Calculated properties

formula & symmetry & system & theory & remark & result \\
\hline
amorphous oxide of In and Zn in the atomic ratio 1:3 & - & In atom (with a share of the trapped electrons; neighbours O at 2.14, 2.16, 2.17 and 2.22 Å; nearest metal In at 2.93 Å; 1.98 Å from the defect) at an O vacancy (charge 0; the missing O was bonded to 2 In and 1 Zn; nearest metals In at 2.0 Å, In at 2.1 Å, Zn at 2.6 Å, Zn at 2.8 Å and Zn at 3.4 Å) & DFT (r2SCAN) & such values missed their lab check, which had only other elements; a learned potential made the glass; it may ionize in a larger cell & ¹¹⁵In NMR quadrupolar coupling parameter C_Q 155 MHz; electric field gradient asymmetry parameter 0.78 \\
amorphous 2:3:1 indium-gallium-zinc oxide & - & O atom (bonded to 2 In and 2 Ga at 1.91 to 2.26 Å), pristine, quenched model 4 & r2SCAN with semicore states & such values missed their lab check; a learned potential made the glass & ¹⁷O quadrupolar coupling constant C_Q 2.65 MHz \\
amorphous 1:4:1 indium-gallium-zinc oxide & - & O atom (bonded to 1 In and 2 Ga; 3.72 Å from the defect) at an O vacancy holding one H (charge +1; as H on metal; the missing O was bonded to 1 In and 3 Ga; nearest metals Ga at 1.9 Å, Ga at 2.1 Å, Ga at 2.5 Å, In at 2.5 Å and Ga at 3.2 Å) & LAK on r2SCAN geometries & such values missed their lab check; a learned potential made the glass; the sign means little, as η is near 1 & ¹⁷O quadrupolar coupling constant C_Q -5.68 MHz \\
(111)-oriented germanium in which every top surface atom carries one H atom & - & etch step (*Ge)3GeH + Cl2(g) → (*Ge)2GeHCl + *GeCl (Cl2 breaking the Ge-Ge back bond), 1.25 nm² surface cell & rev-vdW-DF2//r2SCAN+rVV10 & not checked against measurements & reaction energy from separated reactants to product at the most favorable site found -0.42 eV \\
zinc-blende silicon carbide & - & Si-site Mn, 3C polytype, charge -1, spin 2, about Cs symmetry, nucleus: Si with 4 C at 1.82 to 1.89 Å, 3.11 Å from the atom with the most spin, mean of 2 alike & hybrid DFT (HSE06) & the isotropic part lacks core polarization & smallest-magnitude principal value of the ²⁹Si hyperfine tensor -5.57 MHz; middle principal silicon-29 HFC value by magnitude -5.90 MHz; ²⁹Si HF tensor principal value Aii (largest in magnitude) -7.14 MHz \\
amorphous In-Zn oxide (In:Zn = 1:5) & - & O atom (bonded to 2 In and 2 Zn; 3.39 Å from the defect) at an O vacancy (charge +2; the missing O was bonded to 2 In and 2 Zn; nearest metals In at 2.4 Å, In at 2.5 Å, Zn at 2.6 Å, Zn at 2.6 Å and Zn at 3.4 Å) & HSE06 on r2SCAN geometries & such values missed their lab check; a learned potential made the glass & ¹⁷O quadrupolar coupling constant C_Q 4.32 MHz \\
vanadium trialuminide & I4/mmm, #139 & tI8 D0₂₂, shear loading on (001) toward [010], all other stresses relaxed & RPBE & past the first instability in r2SCAN & Cauchy shear stress at 24.5% shear strain 15.7 GPa; Cauchy shear stress at 26.4% shear strain 15.9 GPa; Cauchy shear stress at 28% shear strain 15.8 GPa; Cauchy shear stress at 28.9% shear strain 15.5 GPa; Cauchy shear stress at 29.8% shear strain 15.1 GPa \\
zinc-blende CdTe & F-43m & Sb on Cd's site, net spin 1 μB at charge +2 and 0 μB at charge +1 & HISS & such values missed their lab check & reorganization energy in charge state +2, from the optimized geometry of charge state +1 0.23 eV; HR factor, q = +2, starting at the q = +1 geometry 17; ħΩ (charge +2, +2/+1 configuration coordinate) 13 meV; reorganization energy in charge state +1, from the optimized geometry of charge state +2 0.27 eV; HR factor, q = +1, starting at the q = +2 geometry 18; ħΩ (charge +1, +2/+1 configuration coordinate) 14 meV \\
the reaction AlI3* → AlI2* + I* on Al/Sc-terminated Al3Sc(111) precovered with 2.5 Me-amd per nm² & - & 2.03 nm² cell, Me-amd: N,N'-dimethylacetamidinate & rev-vdW-DF2 & this method missed its lab check on clean surfaces' barriers; the clean surface's cell may differ in width & coverage-induced shift of the transition-state energy from its clean-surface value, both relative to the gas phase 0.46 eV \\
C interstitial near the SiO₂/4H-SiC(11̄00) interface & - & 1.2 Å inward from interface 2 in amorphous SiO₂, bonded to 1 C + 3 Si at q = +2 and to 4 Si at q = -2 & hybrid DFT (HSE06) & one site in one model; one charge is only metastable; includes a wider rearrangement of the stack; the defect moves or rebonds away from this site; this method missed its lab check & position of the -1/-2 charge transition level relative to the valence-band maximum of 4H-SiC 3.16 eV; (-1/-2) level below EC of 4H-SiC -0.03 eV; -1/-2 trap level above the valence band edge of amorphous SiO₂ 5.66 eV; CTL (-1/-2) depth below the a-SiO₂ CBM 1.81 eV \\
tantalum metal & Im3̄m, #229 & P at a vacancy trap site & PBEsol on rescaled r2SCAN geometries & not checked against measurements & common logarithm of the vacancy content per matrix atom that puts half of the P in P–vacancy complexes at 100 °C -58.0; common logarithm of the vacancy content per matrix atom that puts half of the P in P–vacancy complexes at 400 °C -32.6; common logarithm of the vacancy content per matrix atom that puts half of the P in P–vacancy complexes at 800 °C -20.8 \\
a free-standing (0001) film of 4 cation layers cut from hexagonal (P-3m1) La2O3 & - & indexed on a 3.9 × 3.9 × 6.1 Å cell, at -2% biaxial strain, bare & r2SCAN+rVV10 & not checked against measurements & mean effective coordination number CN_eff for cation plane 1 from the top surface and its counterpart from the bottom surface 4.7; mean effective coordination number CN_eff for cation plane 2 from the top surface and its counterpart from the bottom surface 5.9 \\
α-Al2O3 & R-3c & Hf on Al's site next to Y on Al's site, charge -1, atom: Hf with 6 O at 1.96 to 2.29 Å, part of the defect & r2SCAN ΔSCF & such values missed their lab check, which had only other elements; the frozen core may make Hf's shifts 10 to 20% too large & ΔEB(Hf 4f) relative to Hf_Al (q = +1) -3.26 eV; initial-state Hf 4f binding-energy shift with respect to the Hf_Al defect with charge +1 -2.69 eV; final-state component of the Hf 4f CLS (vs. Hf_Al with q = +1) -0.57 eV \\
gaseous PtHMe(cod) & - & name: (1,5-cyclooctadiene)hydrido(methyl)platinum & binary-encounter-Bethe (BEB) theory on G0W0 levels//ωB97X-D3(BJ) & not checked against measurements & total electron impact ionisation cross-section at 10 eV 0.913 Å²; total electron impact ionisation cross-section at 12 eV 2.64 Å²; total electron impact ionisation cross-section at 15 eV 6.64 Å²; total electron impact ionisation cross-section at 20 eV 13.9 Å²; total electron impact ionisation cross-section at 30 eV 24.2 Å²; total electron impact ionisation cross-section at 50 eV 32.0 Å² \\
titanium aluminide & P4/mmm, #123 & CuAu-type (L1₀) structure in equal triaxial tension (negative pressure) & DFT (r2SCAN) & run without spin, though a magnetic state lies lower at the highest stress & change in volume at 12% average linear strain 40.5 %; change in volume at 14% average linear strain 48.1 %; change in volume at 16% average linear strain 56.1 %; change in volume at 18% average linear strain 64.3 %; change in volume at 20% average linear strain 72.8 % \\
Mg_6 on clean RuO₂(110) & - & energetically preferred 3D or upright adsorption geometry & DFT-PBEsol & the slab's magnetism may be an artefact & shortest Mg-Mg bond length in the cluster 2.95 Å; shortest interatomic distance to O in the surface 1.88 Å; total Bader charge of the cluster 6.44 e; Σm_Hirshfeld over the cluster atoms (spin only) 0.6 Bohr magnetons; adhesion energy relative to the free cluster frozen in its supported geometry (positive = bound) 13.48 eV \\
H transfer to the surface (Si₃H₈* → SiH₃SiH₂SiH₂* + H*) on the Si-terminated (112) slab of tetragonal WSi₂ with a preadsorbed O layer of 12.9 atoms nm⁻² & - & surface cell area 1.24 nm² & RPBE//rev-vdW-DF2 & the surface itself rearranges; may include a further rebuilding of the surface & ETS − E(separately adsorbed products) 1.45 eV; transition-state level on the energy profile, with the gas-phase reactant as zero 1.75 eV \\
monoclinic zirconium dioxide & P2₁/c, #14 & Ca-N pair (Ca_Zr–N_O), charge +1, at a 3-fold site of O, C1 symmetry, local vibrational mode: the only one, mainly a stretch of O-N & DFT (r2SCAN) & its lab check passed, but had no case like this & harmonic wavenumber ν̃ 1425 cm⁻¹; harmonic vibrational frequency with the defect's ¹⁴N replaced by ¹⁵N 1399 cm⁻¹; harmonic vibrational frequency with ¹⁸O substituted for ¹⁶O at an O site 1.25 Å from the defect N atom 1388 cm⁻¹ \\
bare W(110) & - & surface W atom (bonded to 10 W, and to N of the adsorbate; level with the adsorbate-free surface's top heavy atom; one of 2 alike) beside the adsorbed product of the step N2H4 → NHNH2* + H* (N2H4 dissociates at a bond to H), coverage 0.88 per nm² & r2SCAN+rVV10 & the product may have lower forms & shortest W–W bond 2.68 Å; longest W–W bond 3.20 Å; W–N bond length to the adsorbate 2.13 Å \\
gaseous LiBr & - & name: lithium bromide & binary-encounter-Bethe (BEB) theory on G0W0 levels//ωB97X-D3(BJ) & not checked against measurements & total electron impact ionisation cross-section at 70 eV 7.40 Å²; total electron impact ionisation cross-section at 100 eV 6.66 Å²; total electron impact ionisation cross-section at 200 eV 4.76 Å²; total electron impact ionisation cross-section at 500 eV 2.58 Å²; total electron impact ionisation cross-section at 1000 eV 1.52 Å² \\
beta-Ga2O3 & C2/m & Hf on Ga's site next to Li on Ga's site, in its lowest form at each charge & hybrid DFT (HSE06) & not checked against measurements & min eig(Pij), elastic dipole tensor, q = -1, EF − E_VBM = 0 (positive for expansion) 11.2 eV; P2 (principal elastic dipole components ordered P1 ≤ P2 ≤ P3, positive = expansive), q = -1, EF = E_VBM 11.5 eV; P1 in the -1 charge state for EF = Ev (elastic dipole principal values ordered P1 ≥ P2 ≥ P3, positive for dilatation of the crystal) 13.4 eV \\
2H-aluminum nitride & - & Y-Zr pair (Y_Al–Zr_Al), charge 0, spin 1/2, about Cs symmetry, nucleus: Zr with 5 N at 2.05 to 2.72 Å, part of the defect and with the most spin & r2SCAN on HSE06 geometries & hardly checked against measurements for such a metal; the orbital term is left out, and may be large; the isotropic part lacks core polarization; in a test radical the isotropic part was over 25% off the all-electron value & ⁹¹Zr anisotropic hyperfine coupling constant b (A∥ = a + 2b) 13.4 MHz \\
reaction Ir(C2H4)2(acac)* → Ir(CH3C(O)CC(CH3)O)(C2H4)2* + H* on Ir(211) precovered with 7.7 CO per nm² & - & 1.82 nm² cell, acac: acetylacetonate & optB88-vdW//rev-vdW-DF2 & the same calculation in rev-vdW-DF2 missed its lab check on clean surfaces' barriers & intrinsic activation energy of the surface step, from the adsorbed reactant 1.09 eV; transition-state level on the energy profile, with the gas-phase reactant as zero -0.06 eV; coverage-induced shift of the transition-state energy from its clean-surface value, both relative to the gas phase 2.24 eV \\
near-interface N_O in an a-Al₂O₃/a-InGaZn₄O₇ stack & - & 2.3 Å into the amorphous Al2O3 from interface 1, at a site bonded to 4 Al, Fermi level at the VBM of amorphous InGaZn4O7, against N2 molecules and O2 molecules & DFT (r2SCAN) & one site in one model; not checked against measurements & ΔHf (q = +1) 4.76 eV; ΔHf (q = 0) 5.45 eV; ΔHf (q = -1) 6.70 eV \\
transition state of the gas-phase protolysis Pt(MeCp)(CH3)2(OH) + H2O → Pt(MeCp)(CH3)(OH)2 + CH4 & - & along the singlet reaction coordinate & ωB97X-D3(BJ) & - & Pt···C separation in the bond undergoing cleavage 2.28 Å; Pt–C Mayer BO (bond being broken) 0.50; H···O separation in the bond undergoing cleavage 1.25 Å; H–O Mayer BO (bond being broken) 0.43; interatomic distance R(Pt-O) of the incipient bond 2.08 Å; Pt–O Mayer bond order (forming bond) 0.53 \\
vertical heterostructure of one HfSe₂ monolayer on one polar α-In₂Se₃-type Al₂Se₃ monolayer & - & (1×1) on (1×1), polar sheet strained to be commensurate, its out-of-plane polarisation away from the HfSe₂ stacked on its six-fold coordinated side & rev-vdW-DF2 with spin-orbit coupling & not checked against measurements & Ev(HfSe₂) − Ev(polar layer) 1.050 eV; HfSe₂ VBM with respect to the vacuum level below the polar layer -3.698 eV; conduction band offset of HfSe₂ relative to the polar layer -0.268 eV; HfSe₂ CBM referenced to the vacuum level on the polar-layer side -3.419 eV \\
amorphous oxide of Ga and Zn in the atomic ratio 2:1 & - & O atom (bonded to 3 Ga; 3.75 Å from the defect) at interstitial H (charge +1; as a hydroxyl; nearest metals Zn at 2.3 Å, Ga at 2.4 Å, Ga at 2.9 Å, Zn at 3.0 Å and Ga at 3.1 Å) & LAK on r2SCAN geometries & such values missed their lab check; a learned potential made the glass; includes a lasting rearrangement of the glass & ¹⁷O quadrupolar coupling constant C_Q 4.77 MHz \\
amorphous 3:2:1 indium-gallium-zinc oxide & - & O atom (neighbours Ga at 1.85 Å (which has 4 O), In at 2.21 Å (5 O), In at 2.28 Å (6 O), In at 2.32 Å (6 O)), defect-free quenched configuration #2, spectral broadening 1 eV, measured ZnO peak used as the energy calibration standard & r2SCAN with a full core hole & such values missed their lab check; a learned potential made the glass & onset energy of the oxygen K-edge NEXAFS spectrum at the 0.25 Mb level 532.32 eV; absorption-weighted mean photon energy ⟨E⟩ at the O K edge from 528 to 548 eV 538.28 eV; 1st peak energy in O K-XANES (of 3 peaks) 534.0 eV; O K-edge XAS peak position (peak 2 of 3) 536.2 eV; O K-edge XAS peak energy E_peak (3rd of 3) 538.4 eV \\
initially bare diamond(100), with symmetric dimers (2×1), after adsorbing 4.0 HCl per nm² & - & removal of one surface atom as CCl(g), 1.01 nm² cell & r2SCAN+rVV10 & not checked against measurements; an upper bound; its electronic state is in doubt; r2SCAN+rVV10's magnetism here may be an artefact & E_rem, lowest value among the sites found, any ligands sourced from the surface 8.64 eV \\
inward diffusion of P at the stepped Ru(10-15) surface & - & 1.0 P atoms/nm², from its most stable site on the surface to that 2.15 to 4.3 Å deep & RPBE + harmonic transition-state theory on rescaled rev-vdW-DF2 geometries and vibrations & not checked against measurements; a lower route may have been missed & rate constant at 200 °C expressed as log₁₀(k/s⁻¹) -50.6; rate constant at 300 °C expressed as log₁₀(k/s⁻¹) -39.7; rate constant at 400 °C expressed as log₁₀(k/s⁻¹) -32.0 \\
single Ni adatom on the Mg(0001) surface & - & - & transition-state theory on PBEsol with r2SCAN+rVV10's prefactor & the same calculation in r2SCAN+rVV10 missed its lab check on barriers; the adatom is metastable, as it's lower once it enters or rearranges the surface; only a scale, as the barrier is under 3 kT & single-path hopping rate in the most favorable direction at 250 °C 2.6e+11 s⁻¹; single-path hopping rate in the most favorable direction at 400 °C 4.3e+11 s⁻¹ \\
ligand redistribution SiH(CH₂CH₃)₂(CH₃)(g) + Zn(C₂H₅)₂(g) → SiH(CH₂CH₃)₃(g) + Zn(C₂H₅)(CH₃)(g) & - & - & transition-state theory with Eckart tunneling on r2SCAN-D4//ωB97X-D3(BJ) & not checked against measurements & decadic logarithm of the reaction rate constant in cm³ per molecule per second at 100 °C in the high-pressure limit -41.2; decadic logarithm of the reaction rate constant in cm³ per molecule per second at 200 °C in the high-pressure limit -36.1; decadic logarithm of the reaction rate constant in cm³ per molecule per second at 300 °C in the high-pressure limit -32.7; decadic logarithm of the reaction rate constant in cm³ per molecule per second at 400 °C in the high-pressure limit -30.3 \\